r2SCAN+rVV10 run on AlZnAg2Se4 (I-4) finished: DOS-weighted average of E − E_F over occupied Se 4p states = -2.62 eV
r²SCAN run on GaFe5Ta2B2 (P4/mbm) finished: nearest-neighbour Fe–B distance = 2.09 Å, nearest-neighbour Ta–B distance = 2.46 Å, nearest-neighbour Fe–Ga distance = 2.48 Å
r2SCAN+rVV10 run on CaSrPCl (P3m1) finished: theoretical energy band gap = 2.24 eV
HSE run on Al4CdAs4Se (R3m) finished: theoretical energy band gap = 2.24 eV